compound, system, functional, remark, nuclear quadrupole coupling constant C_Q of ¹⁷O [MHz], electric field gradient asymmetry parameter
amorphous InGaZnO₄ (a-InGaZnO₄), "O atom (bonded to 1 In, 1 Ga and 1 Zn; 2.67 Å from the defect) at an O vacancy holding two H (charge 0; as two H on metals; the missing O was bonded to 3 In and 1 Ga; nearest metals Ga at 1.7 Å, In at 2.1 Å, In at 2.3 Å, In at 2.6 Å and Zn at 3.4 Å)", r²SCAN, "such values missed their lab check; a learned potential made the glass; the sign means little, as η is near 1", 5.29, 0.90